DFT results

With DFT-PBEsol, we obtain for the (11-20) surface of Zn5S3Se2 (space group R3m) (7.7 Å film) an E<sub>vac</sub> − E<sub>VBM</sub> of 6.0 eV.

Calculations on the (110) surface of 3C-SiC (space group F-43m) (6.2 Å film, hydrogen-capped) with DFT-r2SCAN yield an E<sub>vac</sub> − E<sub>VBM</sub> of 5.4 eV.

Calculations on a zinc-blende GaSb(110) slab (space group F-43m) (4.3 Å thick film) with DFT-PBE yield an E<sub>vac</sub> − E<sub>VBM</sub> of 4.7 eV. When it is measured, the ionisation energy is 4.76 eV (single crystal, (110) face, photoelectric threshold).

With DFT-PBEsol, we obtain for a Ga<sub>2</sub>AlAs<sub>3</sub>(100) slab (space group Imm2) (4.0 Å thick film) an E<sub>vac</sub> − E<sub>VBM</sub> of 5.4 eV.

With DFT-PBEsol, we obtain for a CdZnS<sub>2</sub>(11-20) slab (space group P3m1) (5.9 Å thick film) an E<sub>vac</sub> − E<sub>VBM</sub> of 6.1 eV.

Calculations on a wurtzite MgTe(10-10) slab (12.0 Å thick film) with DFT (LDA) yield an E<sub>vac</sub> − E<sub>VBM</sub> of 6.1 eV.

Calculations on a Ga<sub>2</sub>Al<sub>3</sub>As<sub>5</sub>(100) slab (space group Imm2) (8.1 Å thick film) with PBE0@PBE yield an E<sub>vac</sub> − E<sub>VBM</sub> of 6.0 eV.

With PBE+D3(BJ), we obtain for the (10-10) surface of wurtzite AlP (space group P63mc) (13.4 Å film) an E<sub>vac</sub> − E<sub>VBM</sub> of 5.7 eV.